First-principles data

Within hybrid DFT (HSE06), a magnesium interstitial defect (Mg_i) in BN (F-43m, cubic) (remark: a lower state may be missing; this method missed its lab check on levels) is found to have a zero-phonon line (ZPL) for hole capture at q = +1 of 3.58 eV, a Franck–Condon relaxation energy on hole trapping by the +1 charge state of 1.30 eV, a mean phonon energy E_ph for capture of a hole by the +1 charge state of 87 meV, a lower bound to the Huang-Rhys S factor for hole capture at a centre in charge state +1 of 15.0, a classical barrier ΔE_b for non-radiative hole capture in the +1 charge state of 1.01 eV and a luminescence band maximum for radiative capture of a hole by the defect with charge +1 of 2.28 eV.
the gas-phase reaction Al(EtCp)(CH3)2 → Al(CH3)3 + cyclo[C(CH2)CHCHCHCH] was studied in transition-state theory on CCSD(T)//PBE0-D3(BJ) with Lindemann falloff (remark: the same calculation in ωB97M-V missed its lab check on main-group rates; a bond opens before this saddle, over an unknown barrier), where its log10(k_max / s⁻¹) at 300 °C in 100 Pa N2, with k_max an upper bound on the rate constant equals -4.9.